Sc₂MoSi₂(100) surface in P4/mbm, slab thickness = 10.0 Å by SevenNet-0 (machine-learned potential) => surface formation energy 1.92 J m-2
Sr₂Cu₂ZnO₂S₂(100) surface in I4/mmm, slab thickness = 7.9 Å by DFT-HSE06 => surface formation energy 0.80 J m-2
MgCd₂Zn₂Se₅(112̄0) surface in R3m, slab thickness = 6.2 Å by BLYP (remark: doubtful: it includes the strain energy of another functional's geometry) => surface formation energy 0.29 J m-2
BaCuTeO₆(112̄0) surface in P312, slab thickness = 10.3 Å by SG4 (remark: doubtful: it includes the strain energy of another functional's geometry) => surface formation energy 0.89 J m-2
Ti2Rh3Cu in P-3m1, (10-10) surface, 7.4 Å film by DFT-r2SCAN => surface formation energy 2.42 J m-2
La3BiSe2 in P-3m1, (10-10) surface, 7.6 Å film by r2SCAN+D3(BJ)-ATM => surface formation energy 1.12 J m-2
Pt₂NiAg(112̄0) surface in R3̄m, slab thickness = 5.5 Å by HISS (remark: doubtful: it includes the strain energy of another functional's geometry) => surface formation energy 1.72 J m-2
HfTiGe₄(110) surface in C2/m, slab thickness = 5.9 Å by DFT-HSE06 (remark: doubtful: it includes the strain energy of another functional's geometry) => surface formation energy 1.13 J m-2
PtPd₈Sn₂(001) surface in Immm, slab thickness = 11.8 Å by DFT-r2SCAN => surface formation energy 1.44 J m-2
TaV₂Ge₆(001) surface in C222, slab thickness = 6.6 Å by DFT-HSE06 (remark: doubtful: it includes the strain energy of another functional's geometry) => surface formation energy 1.32 J m-2
Co₂N(100) surface in Pnnm, slab thickness = 4.2 Å by MACE-MPA-0 (machine-learned potential) => surface formation energy 1.60 J m-2
MgCdZnTe₃(010) surface in Imm2, slab thickness = 8.9 Å by PET-OMAD-S+D3(BJ) (machine-learned potential) => surface formation energy 0.51 J m-2
Ti4Mo in I4/m, (100) surface, 3.6 Å film by PET-OMat-S (machine-learned potential) => surface formation energy 2.02 J m-2
Ga5PAs4 in I-4m2, (100) surface, 7.9 Å film by SevenNet-l3i5 (machine-learned potential) => surface formation energy 0.58 J m-2
CsBeF₃(001) surface in P2₁2₁2₁, slab thickness = 19.4 Å by DFT-r2SCAN => surface formation energy 0.15 J m-2
Ga₄P₃Sb(100) surface in I4̄2m, slab thickness = 14.0 Å by DFT-HSE06 (remark: doubtful: it includes the strain energy of another functional's geometry) => surface formation energy 1.30 J m-2
SrCu₂In₅(001) surface in C2/m, slab thickness = 4.0 Å by BEEF-vdW (remark: doubtful: it includes the strain energy of another functional's geometry) => surface formation energy 0.65 J m-2
ZrTiFe2 in P4/mmm, (110) surface, 8.5 Å film by DFT-PBEsol => surface formation energy 2.35 J m-2
CaPtP(112̄0) surface in P6̄m2, slab thickness = 10.0 Å by DFT-HSE06 (remark: doubtful: it includes the strain energy of another functional's geometry) => surface formation energy 1.18 J m-2
RhAg₂F₈(100) surface in C2/m, slab thickness = 9.6 Å by DFT-PBEsol => surface formation energy 0.21 J m-2
Mg4ScSe5 in I4/mmm, (100) surface, 7.7 Å film by DFT-HSE06 (remark: doubtful: it includes the strain energy of another functional's geometry) => surface formation energy 0.73 J m-2
MoCuAl₄(101) surface in P4/mmm, slab thickness = 10.1 Å by DFT-r2SCAN => surface formation energy 1.42 J m-2
AgCuTeO(100) surface in P4/nmm, slab thickness = 5.6 Å by SG4 => surface formation energy 0.45 J m-2
RbK₂OsO₄(100) surface in I4̄m2, slab thickness = 15.8 Å by MACE-MPA-0+D3(BJ) (machine-learned potential) => surface formation energy 0.75 J m-2
AuCu₅Sn₆(112̄0) surface in P3̄1m, slab thickness = 10.8 Å by PET-OMat-S (machine-learned potential) => surface formation energy 0.66 J m-2
Li₃AlGa₂O₆(010) surface in Cm, slab thickness = 9.2 Å by DFT-HSE06 => surface formation energy 0.77 J m-2
Ti₃B₄(100) surface in Immm, slab thickness = 6.0 Å by DFT-PBEsol => surface formation energy 3.80 J m-2
monoclinic HfO₂(110) surface, slab thickness = 3.6 Å by r2SCAN+D3(BJ) => surface formation energy 1.49 J m-2
AgF(101̄0) surface in P6₃/mmc, slab thickness = 7.9 Å by HSE12 (remark: doubtful: it includes the strain energy of another functional's geometry) => surface formation energy 0.30 J m-2
Ti₅Se₄(110) surface in I4/m, slab thickness = 13.6 Å by DFT-HSE06 (remark: doubtful: it includes the strain energy of another functional's geometry) => surface formation energy 0.54 J m-2
Sc₄ZrCu₅(101) surface in P4/mmm, slab thickness = 12.6 Å by HISS (remark: doubtful: it includes the strain energy of another functional's geometry) => surface formation energy 1.73 J m-2
CaCuAs(101̄0) surface in P6̄2m, slab thickness = 17.5 Å by DFT-PBEsol => surface formation energy 1.04 J m-2